DFT results

Formula, Space group, System, Method, Theoretical band gap [eV]
tantalum telluride Ta₃Te₂, I4/mmm, "2D sheet, layer number N = 1", rVV10, 0.00